Within HSE06-D3(BJ) on r2SCAN+rVV10 geometries, a bilayer of GaSe-type Ga2SSe (S-Ga-Ga-Se from the bottom) on ZrS2 midway between AbC AbbA and AbC BccB stacking (sites lettered from the bottom, anions in capitals, strained to a common lattice) (remark: not checked against measurements; sensitive to the layer spacing, which this method didn't relax) is found to have an energy relative to AbC AbbA stacking of 30.45 meV per unit cell.